Simulation summary

| Crystal | Space group | Theory | Formation energy from the elements [eV atom⁻¹] |
|---|---|---|---|
| Cs2NaCrI6 | P-3m1 | PET-OMat-S (machine-learned potential) | -1.2 |
| rhombohedral Y3Ga3Zn2N2 | R-3m | DFT-r2SCAN | -0.5 |